Simulation summary

Formula; Case; Functional; Remark; Change in transition-state energy from the clean surface, with both energies relative to the gas [eV]
reaction Ru(CH2CHCHCH2)(PhEt)* → Ru(CH2CHCHCH)(PhEt)* + H* on Ru(10-15) precovered with 5.9 O per nm²; 1.69 nm² cell, PhEt: ethylbenzene; optB88-vdW//rev-vdW-DF2; "the same calculation in rev-vdW-DF2 missed its lab check on clean surfaces' barriers; the layer rearranges into a higher form than its reference, and a lower one may exist; the search may have missed a lower arrangement of the layer; it binds differently on the clean surface"; 1.36
surface reaction NH3* → NH2* + H* on the (211) face of rhodium at an initial methylcyclopentadienyl (MeCp) coverage of 1.7 nm⁻²; supercell area of 1.78 nm²; RPBE//rev-vdW-DF2; "the layer has a lower arrangement that the search missed; the clean surface's cell may differ in width"; 0.56